DFT results

We ran DFT (r2SCAN) on IrTaGe (space group F-43m) (cell parameters taken from TaIrSi) and found that its nearest-neighbor distance averaged over all atoms is 2.562 Å and its average distance from the Ge site to its 4 nearest neighbors is 2.562 Å.
We ran DFT (r2SCAN) on ordered In0.5Al0.5Bi (space group I-42d) (cell parameters taken from InGaBi2) and found that its nearest-neighbor distance averaged over all atoms is 2.800 Å and its average distance from the Al site to its 4 nearest neighbors is 2.760 Å.
We ran HSE06+D3 on 2H-WSe2 (space group P63/mmc) (+4.5% shear strain between [11-20] and [0001]) and found that its nearest-neighbor distance averaged over all atoms is 2.512 Å, its distance from tungsten to the closest atom in its first coordination shell is 2.512 Å and its distance from tungsten to the furthest atom in its first coordination sphere is 2.516 Å.
We ran DFT (r2SCAN) on ZnNaSeH (space group R-3m) (+1.5% biaxial strain in (11-20), no Poisson relaxation) and found that its nearest-neighbor distance averaged over all atoms is 2.117 Å, its distance from selenium to the closest atom in its first coordination shell is 2.493 Å and its distance from selenium to the furthest atom in its first coordination sphere is 2.503 Å.
When ordered In0.5Al0.25Ga0.25S (space group P1) (cell parameters taken from In2AlGaSe4) is calculated with DFT (PBEsol), the nearest-neighbor distance averaged over all atoms is 2.447 Å and the average distance from the S site to its 2 nearest neighbors is 2.316 Å.
When PbHfO4 (space group I-4m2) (cell parameters taken from HfSnO4) is calculated with DFT (r2SCAN), the nearest-neighbor distance averaged over all atoms is 2.044 Å and the average distance from the Pb site to its 6 nearest neighbors is 2.107 Å.
We ran DFT (r2SCAN) on RbLi2BiBr3Cl3 (space group P1) (+1% biaxial strain in the (100) plane, other dimensions held) and found that its nearest-neighbor distance averaged over all atoms is 2.700 Å, its distance from rubidium to the closest atom in its first coordination shell is 3.297 Å and its distance from rubidium to the furthest atom in its first coordination sphere is 3.617 Å.
When ordered Cu2Al0.5Ga0.5S3 (space group Cm) (+2.4% biaxial strain in (001), no Poisson relaxation) is calculated with DFT (r2SCAN), the nearest-neighbor distance averaged over all atoms is 2.284 Å, the distance from aluminum to the closest atom in its first coordination shell is 2.279 Å and the distance from aluminum to the furthest atom in its first coordination sphere is 2.315 Å.
When CuMo (space group P4/mmm) (cell parameters taken from MoIr) is calculated with DFT (r2SCAN), the nearest-neighbor distance averaged over all atoms is 2.753 Å and the average distance from the Cu site to its 12 nearest neighbors is 2.756 Å.
We ran DFT (r2SCAN) on NbScBa2O6 (space group C2/m) (cell parameters taken from Sr2ScNbO6) and found that its nearest-neighbor distance averaged over all atoms is 2.152 Å and its average distance from the Ba site to its 5 nearest neighbors is 2.846 Å.
We ran DFT (r2SCAN) on Zn2HgCd3Se6 (space group P3m1) (cell parameters taken from Cd3HgZn2S6) and found that its nearest-neighbor distance averaged over all atoms is 2.446 Å and its average distance from the Se site to its 4 nearest neighbors is 2.484 Å.
We ran DFT (r2SCAN) on Zn2AuRu (space group Fm-3m) (cell parameters taken from RuCuZn2) and found that its nearest-neighbor distance averaged over all atoms is 2.557 Å and its average distance from the Au site to its 8 nearest neighbors is 2.557 Å.